formula & symmetry & method & result \\
\hline
monoclinic SSe5 & C2, #5 & r2SCAN+rVV10 & calculated VBM–CBM gap 1.2 eV \\
monoclinic Ba31BrHO31 & Cm, #8 & PBE0 & density 5.86 g cm⁻³; formation energy with respect to competing phases 26 meV per atom \\